Simulation summary

compound; system; functional; remark; zinc-67 quadrupolar coupling C_Q [MHz]; asymmetry parameter η of the electric field gradient tensor
amorphous phase of InGaZnO4 (270 K/ps quench); "Zn atom (bonded to 4 O; 3.09 Å from the defect) at interstitial H (charge -1; as H on metal; nearest metals Ga at 1.7 Å, In at 2.3 Å, Ga at 2.5 Å, Ga at 2.6 Å and Zn at 3.1 Å)"; DFT (r2SCAN); "such values missed their lab check; a learned potential made the glass; usually not the lowest form at this charge"; 29.0; 0.41